Calculated properties

Mn2Ni5 (space group Immm) by PBE => magnetic moment per atom 1.44 Bohr magnetons per atom
Ge4SSe7 (space group C2) by PBE => conduction-band effective mass 1.58 m_0
ordered Ba0.75Sr0.25O (space group Pm-3m), +2.25% shear strain between [110] and [001] by r2SCAN => calculated min. direct gap 2.499 eV
Ti4Al2CN (space group P-3m1) by SevenNet-l3i5 (machine-learned potential) => volume per atom 13.7 Å³ per atom
ordered AlSe0.5S0.5 (space group P-6m2) by LDA => lowest optical-branch frequency at the BZ center (negative for an imaginary mode) 30.20 cm^-1
RuRhPtNi (space group Pmmm) by PBE => volume per atom 13.7 Å³ per atom
Ca2TiVO6 (space group P4/mmm) by LDA (remark: doubtful) => N(EF) 0.233 states/eV per atom, largest local magnetic moment (spin contribution) 0.000 μB
B1 CeS by revPBE (remark: doubtful) => density of electronic states g(E) within roughly 0.2 eV on either side of the Fermi level 2.465 states/eV per atom